Compound; System; Method; Remark; Thermodynamic threshold (T = 0 K) [eV]
the gas-phase dissociative electron attachment e⁻ + ScCl2(NiPr2) → ScCl2 + NiPr2⁻; -; r²SCAN-D4//ωB97X-D3(BJ); not checked against measurements; 3.26
the gas-phase dissociative ionization e⁻ + NbCl4(OSiMe3) → NbCl3(OSiMe3) + Cl⁺ + 2 e⁻; -; r²SCAN-D4//ωB97X-D3(BJ); not checked against measurements; 16.46
process e⁻ + TaCl4(Me-amd)(g) → TaCl4⁺(g) + Me-amd(g) + 2 e⁻; Me-amd: N,N'-dimethylacetamidinato; B2GP-PLYP-D3(BJ)//ωB97X-D3(BJ); not checked against measurements; 11.46
gas-phase ion-pair formation e⁻ + SnCl2(NHMe2) → SnCl(NHMe2)⁺ + Cl⁻ + e⁻; -; CCSD(T)//ωB97X-D3(BJ); not checked against measurements; 6.63
gas-phase ion-pair formation e⁻ + Co(C2Me2)(CO)2(NO) → Co(C2Me2)(CO)(NO)⁻ + CO⁺ + e⁻; C2Me2: 2-butyne; r²SCAN-D4//ωB97X-D3(BJ); "not checked against measurements; the double hybrid and the other functionals disagree"; 14.12
the gas-phase dissociative electron attachment e⁻ + ReO2Cl3 → ReOCl3 + O⁻; -; CCSD(T)//ωB97X-D3(BJ); "not checked against measurements; some of this molecule's thresholds have a large triples correction"; 3.27
gas-phase dipolar dissociation e⁻ + Mo(CO)3(PH3) → Mo(CO)2(PH3)⁻ + CO⁺ + e⁻; -; CCSD(T)//ωB97X-D3(BJ); not checked against measurements; 14.78
gas-phase dissociative ionization Nb(tBu)Cl4 + e⁻ → NbCl4⁺ + tBu + 2 e⁻; -; B2GP-PLYP-D3(BJ)//ωB97X-D3(BJ); not checked against measurements; 9.02